crystal	space group	case	theory	ΔV/V0 [%]
Co₂Pt₈ZnCd	I4/mmm, no. 139	under 5 GPa	r²SCAN	-2.106
SnSiGe2	P-4m2	at 2 GPa	r²SCAN	-2.764
SrMg2H6	P4/mmm	at 4 GPa	r²SCAN	-7.656
AsP	P3̄m1, no. 164	under 2 GPa	r2SCAN+D3(BJ)	-9.688
Zn₂SSe	P4̄m2, no. 115	under 3 GPa	HSE06	-3.949
Cd2SeTe	I-42d	at 1.5 GPa	HSE06	-3.087
RuPb₂	I4/mcm, no. 140	under 4.5 GPa	r²SCAN	-3.913
carbon bisulfide	R3̄c, no. 167	under 8 GPa	r2SCAN+D3(BJ)	-31.72